[r2SCAN+rVV10] atomic H adsorbed on bare Au(111), coverage 0.86 per nm² (remark: the real surface's reconstruction is left out): E_def(surface) = 0.07 eV, interaction energy between the deformed adsorbate and the deformed surface = -2.33 eV, adsorption energy contribution from nonlocal vdW correlation = -0.04 eV, ΔZPVE upon adsorption = 0.13 eV, highest harmonic vibrational frequency of the adsorbate = 807 1/cm
[r2SCAN+rVV10] GeCl4 on 2×1-reconstructed Si0.5Ge0.5(100) with both atoms of each dimer capped by one H, non-dissociative adsorption, θ = 0.82 nm⁻² (remark: one random arrangement of the alloy; at best metastable, as a reacted form is lower in r2SCAN+rVV10): E_def(surface) = 0.02 eV, E_def(adsorbate) = 0.00 eV, interaction energy between the deformed adsorbate and the deformed surface = -0.37 eV, adsorption energy contribution from nonlocal vdW correlation = -0.31 eV, ΔZPVE upon adsorption = 0.01 eV, highest harmonic vibrational frequency of the adsorbate = 446 1/cm